formula  symmetry  system  method  remark  result
C5H10CuO6(001) surface  P21  O termination above 2 H  r²SCAN+rVV10  -  local magnetic moment of the topmost Cu atoms 0.69 Bohr magnetons
TbMnSi  P4/nmm  (001) surface, ending in Tb over Si  r²SCAN  4f moments left out  local magnetic moment of the topmost Mn atoms 3.41 Bohr magnetons
columbite-type nickel niobate(100) surface  -  O termination above Nb  r²SCAN+U  -  local magnetic moment of the topmost Ni atoms 1.69 Bohr magnetons
angelellite (As2Fe4O11)  -  (10-2)-oriented surface, O termination above O  r²SCAN+U  -  local magnetic moment of the topmost Fe atoms 3.91 Bohr magnetons
CaMoO3(001) surface  P21/c  2 O termination above Ca  r²SCAN+U  -  local magnetic moment of the topmost Mo atoms 0.87 Bohr magnetons
CeGeKSe4(10-1) surface  P21  Ce termination above Se  r²SCAN+rVV10  -  local magnetic moment of the topmost Ce atoms 1.02 Bohr magnetons
Al4Co5Ge(101) surface  P4/mmm  CoAl termination above CoAl and CoGe  r²SCAN  -  local magnetic moment of the topmost Co atoms 1.46 Bohr magnetons
Ba2NiO6Rh(110) surface  Fm-3m  2 O termination above Ba2NiRhO2  r²SCAN+U  -  local magnetic moment of the topmost Rh atoms 1.06 Bohr magnetons; local magnetic moment of the topmost Ni atoms 1.58 Bohr magnetons
Y2CuO4  Cmce  (311) surface, ending in half a plane of O over 2 O and O  r²SCAN  -  local magnetic moment of the topmost Cu atoms 0.46 Bohr magnetons
GaV(101) surface  P4/mmm  GaV termination above GaV  r²SCAN  -  local magnetic moment of the topmost V atoms 1.94 Bohr magnetons
Ir2MnTe6(001) surface  C2/m  half a plane of Mn termination above Te  r²SCAN  -  local magnetic moment of the topmost Mn atoms 3.87 Bohr magnetons
CsCrP2O7  P21/c  (110) surface, ending in O over CsO and Cs  r²SCAN+U  -  local magnetic moment of the topmost Cr atoms 2.36 Bohr magnetons